Calculations on GaAlNSb (Cm) (Cm site ordering, fraction of unlike pairs = 50%) with HSE06 (remark: doubtful: it includes the strain energy of another functional's geometry) yield an energy relative to the Pmc21 order of 21.15 meV/atom.
Calculations on ZnMgSe2 (Cm) (Pm-type ordering) with PBEsol yield an energy relative to the Pmc21 order of 6.325 meV/atom.